First-principles data

compound; symmetry; system; functional; remark; result
non-crystalline ZrSiO₄; -; reaction Si-O + NH3 → Si-NH2 + H-O of one molecule with one Si-O bond, attack at Si 4-fold coordinated by O, leaving O linked to 1 Si and 2 Zr at 101° and 129° to the reacting bond, one 1.68 Å bond chosen for low product energy; r²SCAN on r²SCAN+rVV10 geometries; "barely checked against measurements; a learned potential made the glass; other bonds change too; probably about 0.2 eV too low, to judge by coupled cluster on molecules; the search is unsure in glasses with a metal"; saddle-point energy (isolated molecule + pristine glass taken as zero) 1.70 eV
single-silanol-terminated (101) surface of α-cristobalite SiO₂ with a hydroxyl density of 4.9 nm⁻²; -; etch step (*NH)Si(CH3)3 + H2O(g) → *NH2 + Si(CH3)3(OH)(g) (H2O breaking the last Si-N back bond), simulation cell of 1.63 nm²; r²SCAN+rVV10; -; equilibrium length of the product's new N-H bond 1.01 angstrom
perovskite CaTiO3 with 1 Ce for Ti in 8 formula units; -; stress-free, space group P1, pseudocubic axes a ≤ b ≤ c, single domain at 0 K and fixed strain; DFT (LDA); "the same calculation in r2SCAN+rVV10 missed its lab check; the cell is polar, so this may be a frozen ferroelectric's response; r2SCAN+rVV10 overestimates undoped CaTiO3's permittivity"; "average static dielectric constant 67.6; static dielectric tensor component εaa 78.1; static κ along the b axis 65.4; static k value in the c direction 59.4"
alpha-alumina; -; As_O defect, q = +5, As displaced from the lattice site on relaxation, similar to a vacancy–interstitial complex; r²SCAN + T-matrix; "not checked against measurements; the defect's scattering is probably a little low; a charged defect's resonance can depend on the cell's size"; minimum resonant phonon-scattering frequency, sharp or broad, from the phase shifts δ(ω) 1.8 THz
otherwise clean InN(10-10); -; "reaction Al(CH3)3(g) + NH2* → NH(Al(CH3)2)* + CH4(g) (exchange with a surface group; the two bonds swap partners) at a surface In atom, a neighbouring N bears H, 1.61 nm² cell"; rev-vdW-DF2//r²SCAN+rVV10; "not checked against measurements; the surface rearranged as it relaxed"; "forward reaction barrier from the adsorbed state 1.43 eV; apparent activation energy (TS relative to the separated reactants) -0.95 eV; Eb,rev referenced to the adsorbed products 1.56 eV"
SiC (silicon carbide); P6₃mc, No. 186; O interstitial at the Si-core 90° basal Shockley partial dislocation, 4H polytype, Burgers vector 1/3⟨1-100⟩, line along ⟨11-20⟩, glide plane (0001), core structure: glide set, with the single-period reconstruction, one defect per 12.3 Å of line; DFT-r2SCAN; "this method missed its lab check in Si; the clean core has a lower form, which was corrected for"; dislocation binding energy of the defect with charge 0, positive if attractive 3.73 eV
the reaction MoF5* → MoF4* + F* on Mo(110) precovered with 14.3 Zn per nm²; -; 1.12 nm² cell; optB88-vdW//rev-vdW-DF2; "the same calculation in rev-vdW-DF2 missed its lab check on clean surfaces' barriers; the barrier may be too high, as the path starts above the reactants' lowest state"; "barrier height from the adsorbed reactant to the transition state 0.28 eV; TS energy vs. gas-phase reactant -1.13 eV; transition-state destabilization relative to the clean surface, both energies referenced to the gas (positive = less stable) 2.86 eV"
amorphous In-Ga oxide (In:Ga = 1:5); -; "Ga atom (with a share of the trapped electrons; neighbours O at 1.89, 1.94 and 1.96 Å; nearest metal Ga at 2.55 Å; 1.41 Å from the defect) at an O vacancy (charge 0; the missing O was bonded to 3 Ga; nearest metals Ga at 1.4 Å, Ga at 1.7 Å, Ga at 2.8 Å, Ga at 3.1 Å and Ga at 3.3 Å)"; DFT-r2SCAN; "a learned potential made the glass; includes a lasting rearrangement of the glass"; number of s electrons gained within the atom's sphere on introducing the defect 0.12
amorphous Ga-Zn oxide (Ga:Zn = 2:1); -; "O atom (bonded to 3 Ga; 3.78 Å from the defect) at interstitial H (charge +1; as a hydroxyl; nearest metals Ga at 2.4 Å, Zn at 2.5 Å, Ga at 2.6 Å, Ga at 3.0 Å and Ga at 3.1 Å)"; DFT-r2SCAN; "such values missed their lab check; a learned potential made the glass"; "C_Q(¹⁷O) 5.55 MHz; electric-field-gradient (EFG) asymmetry η 0.23"
gas-phase protolysis Ta((CH3)3CN)(N(CH3)2)3 + CH3OH → Ta((CH3)3CN)(N(CH3)2)2(CH3O) + HN(CH3)2; -; -; PW6B95-D3(BJ)//ωB97X-D3(BJ); the same calculation in ωB97M-V missed its lab check on activation energies; enthalpy of activation at 298 K (singlet pathway, from separated reactants) -19.3 kJ/mol
bare cubic TaN(100), distorted; -; "reaction HfCl3* → HfCl2* + Cl* (further dissociation; following HfCl4 → HfCl3* + Cl*; the grafted Hf is bonded to one N of the surface), 1.54 nm² cell"; r²SCAN+rVV10; "not checked against measurements; its electronic state is in doubt; the ideal slab's distortion is peculiar to this cell"; forward reaction barrier, Ea,fwd 0.61 eV
amorphous indium-zinc oxide (1:5 In:Zn); -; "In atom (bonded to 6 O; 3.84 Å from the defect) at an O vacancy holding two H (charge 0; as two H on metals; the missing O was bonded to 2 In and 2 Zn; nearest metals Zn at 2.1 Å, Zn at 2.1 Å, In at 2.2 Å, In at 2.8 Å and Zn at 3.2 Å)"; DFT-r2SCAN; "not checked against measurements; a learned potential made the glass; with the core hole its sign may differ"; "In 1s binding energy shift in the initial-state approximation, relative to the In mean in the pristine film -0.51 eV; change in the atom's initial-state In 1s binding energy on introducing the defect -0.17 eV"
o-hafnium oxide; Pca2₁, No. 29; (Al_Hf–Si_Hf) defect complex, C1-symmetric defect with net charge -1; HSE06 at r²SCAN's lattice; -; average Si–O bond length over 4 bonds to the defect Si 1.656 angstrom
C_O with added H near the a-Al₂O₃/a-InGaZn₄O₇ interface; -; 6.6 Å from interface 1 on the amorphous InGaZn₄O₇ side; DFT-r2SCAN; "one site in one model; a metastable level in HSE06; the glass itself may hold the carrier; includes a wider rearrangement of the stack; the same calculation in HSE06 missed its lab check"; +4/+3 trap level above the valence band edge of amorphous InGaZn₄O₇ 0.38 eV
aqueous cleavage of the Ge-F bond of Ge(OH)3-F by F⁻; -; microsolvated by 3 extra waters, 1 mol/L etchant, associative route; ωB97M-V/SMD//B3LYP-D4; "this method missed its lab check; the change with temperature is unreliable"; "activation free energy at 80 °C (largest rise from the reactants or any earlier minimum) 37.3 kJ/mol; log10 of the Eyring rate constant per bond (s⁻¹) at 80 °C and 1 M etchant 7.3"
Si/Ti-terminated Ti₅Si₃(0001) with one Ti atom 0.2 Å below the surface replaced by As; -; -; r²SCAN+rVV10 on rescaled rev-vdW-DF2 geometries; "the same calculation in rev-vdW-DF2 missed its lab check on pure metals; the slab may have a lower magnetic state; a whole plane shifted sideways, so it may depend on the slab's size"; "substitution energy of As for Ti (As referenced to gas-phase AsH₃ minus 3/2 H₂, Ti to solid Ti) -0.54 eV; energy of the impurity at this site relative to the same kind of site 5.1 Å deep (negative means more stable here) -1.83 eV"
the aqueous cleavage of the Sn-O bond of Sn(OH)3-OSn(OH)3 (a cluster model of SnO2) by two HF; -; 3 further explicit waters, etchant at 1 mol/L, its parts already together, a path on which the metal first binds the new group; r²SCAN-D4/SMD//B3LYP-D4; "this method missed its lab check; includes the metal's uptake of water; the metal may hold too few waters; forms with a further bridge, which can be much lower, were left out"; relative Gibbs energy of the post-reaction complex (25 °C, separated reactants as zero) -145.9 kJ/mol
gas-phase reaction SiH₂I₂ + CH₃C(O)OH → SiHI₂OC(CH₃)(O) + H₂; -; -; ωB97M-V//ωB97X-D3(BJ); -; "ΔH_rxn at 298 K -74.5 kJ/mol; reaction Gibbs energy ΔrG at 100 °C and 1 bar -53.8 kJ/mol; reaction Gibbs energy ΔrG at 200 °C and 1 bar -48.1 kJ/mol; reaction Gibbs energy ΔrG at 300 °C and 1 bar -42.6 kJ/mol; reaction Gibbs energy ΔrG at 400 °C and 1 bar -37.3 kJ/mol"
α-In2Se3-type monolayer of Al2Se3 at the transition state of uniform reversal with its dipole like the polar form's; -; 4-fold metal below, 6-fold metal above, D/ε0 applied along the layer normal, positive up, atoms held in place; DFT-PBEsol; not checked against measurements; relative energy with respect to the polar structure at 2 V/nm 58.88 meV per 5-atom cell
bare wurtzite ZnO(10-10); -; "C atom (in C2H5S; bonded to 2 H, C and S) of reacted EtSH (split into C2H5S (on Zn) and H (on O)), coverage 0.75 per nm²"; r²SCAN ΔSCF on r²SCAN+rVV10 geometries; "not checked against measurements; other products may be lower"; "core-level C 1s binding-energy shift relative to C bonded to 2 H, C and S in gaseous EtSH -1.26 eV; initial-state part of the C 1s shift (relative to C bonded to 2 H, C and S in gaseous EtSH) 0.17 eV; final-state (screening) part of the C 1s shift (relative to C bonded to 2 H, C and S in gaseous EtSH) -1.43 eV"
isolated Zn adatom on fully H-terminated diamond(111), one H per top C atom; -; -; HSE06+D3(BJ)//r²SCAN+rVV10; the same calculation in r2SCAN+rVV10 missed its lab check on metal adatoms; Eb of the adatom relative to the free atom (negative = bound) -0.229 eV
wurtzite GaN; P63mc; Cd on Ga's site next to Cd on Ga's site, charge +1, spin 3/2, about C1 symmetry, nucleus: Ga with 4 N at 1.94 to 1.95 Å, 3.85 Å from the atom with the most spin, mean of 2 alike; DFT-HSE06; the isotropic part lacks core polarization; "isotropic hyperfine parameter a(⁶⁹Ga) -30.6 MHz; axial hyperfine coupling constant b of ⁶⁹Ga (with A∥ = a + 2b) 1.06 MHz"
rutile TiO2 with 1 Ga for Ti and 1 interstitial Li in 16 formula units; -; lowest arrangement found, stress-free, space group Cm, the ideal rutile cell's axes a ≤ b, single domain at 0 K and fixed strain; r²SCAN+rVV10 with PBEsol's Born charges and ε∞; "this method missed its lab check; the rutile cell can't hold a distortion that may lower it; undoped rutile TiO2 comes out much too soft"; "average static dielectric constant 107; static dielectric tensor component εaa 87.9; static κ along the b axis 92.2; static k value in the c direction 139"
amorphous Al₂O₃ with one added Fe atom; -; defect charge +1, EF at mid-gap, mean over cells (lowest-energy site in each); r²SCAN+rVV10 on r²SCAN geometries; "not checked against measurements; a learned potential made the glass"; "E_sol vs. bulk Fe 1.79 eV; dissolution energy with respect to a free Fe atom -3.10 eV"
VN (vanadium nitride); P6̄m2, No. 187; La solute, chemical potentials bounded by the elemental phases or spontaneous vacancy formation, competing compounds not considered; PBEsol on r²SCAN geometries; "the same calculation in r2SCAN missed its lab check; this route is in doubt"; "equilibrium Ea for V-vacancy-assisted diffusion from the ground-state site, V-rich 6.18 eV; equilibrium activation energy Q for diffusion via V vacancies in the N-rich limit, measured from its lowest-energy site 3.42 eV"
gas-phase reaction Al(C₂H₅)₃ + HBr → Al(C₂H₅)₂Br + C₂H₆; -; -; PBE0-D3(BJ)//ωB97X-D3(BJ); -; ΔH_rxn at 298 K -184.6 kJ/mol
amorphous indium-gallium oxide (2:1 In:Ga); -; O atom (bonded to 2 In and 1 Ga at 1.87 to 2.08 Å), melt-quench model no. 4, without defects; LAK on r²SCAN geometries; "such values missed their lab check; a learned potential made the glass"; C_Q(¹⁷O) 4.55 MHz
uncovered (100) face of copper; -; "surface Cu atom (bonded to 8 Cu, and to 2 C of the adsorbate; 0.1 Å above the adsorbate-free surface's top heavy atom) beside intact adsorbed acetylacetone (enol), at a coverage of 0.99/nm²"; PBEsol ΔSCF on r²SCAN+rVV10 geometries; its lab check passed, but had no case like this; "Cu 2p3/2 binding energy (referenced to the Fermi level, calibrated to one measured line) 932.68 eV; Cu 2p3/2 chemical shift referenced to the substrate's own Cu 2p3/2 line -0.13 eV"
gas-phase silylation Sc(Me-amd)3 + SiH4 → Sc(Me-amd)2(SiH3) + HMe-amd; -; HMe-amd: N,N'-dimethylacetamidine, Me-amd: N,N'-dimethylacetamidinate; ωB97X-D3(BJ); -; "reacting Sc-N bond length in reactant 1 2.18 angstrom; Sc–N Mayer bond order in the first reactant (reacting bond) 0.99; Sc partial charge in the first reactant (Hirshfeld scheme) 0.50 e; second reactant's reacting H–Si bond length 1.48 angstrom; Mayer bond order of the reacting H-Si bond in the second reactant 0.96"
SiHI₃(ads) → SiHI₂(ads) + I(ads) on HfSi(210) (Si termination, b < c < a setting); -; -; r²SCAN+rVV10//rev-vdW-DF2; "the same calculation in rev-vdW-DF2 missed its lab check; it probably has a faster way to split; further bonds break past the saddle"; TS energy vs. gas-phase reactant -2.43 eV
beta-Ga2O3; C2/m; Si on Ga's site next to Ti on Ga's site, charge +1, at a 4-fold site of Ga and a 6-fold site of Ga, Cs symmetry, local vibrational mode: the highest of 4; DFT-r2SCAN; its lab check passed, but had no case like this; change in harmonic wavenumber when the defect's silicon-28 atom is replaced by silicon-30 -11.9 cm-1
amorphous Ga-Zn oxide (Ga:Zn = 1:2); -; "O atom (bonded to 1 Ga and 3 Zn; to 1 Ga and 2 Zn without the defect; 3.78 Å from the defect) at an O vacancy (charge 0; the missing O was bonded to 4 Zn; nearest metals Zn at 1.7 Å, Zn at 1.8 Å, Zn at 2.0 Å, Zn at 3.1 Å and Zn at 3.3 Å)"; HSE06 on r²SCAN geometries; "such values missed their lab check; a learned potential made the glass"; C_Q(¹⁷O) 3.52 MHz